We ran r2SCAN on interstitial Co in amorphous ZrSiO₄ (q = +1, ensemble mean over amorphous models, lowest-energy site in each) (remark: this method missed its lab check; a learned potential made the glass) and found that its NN distance around Co is 1.91 Å.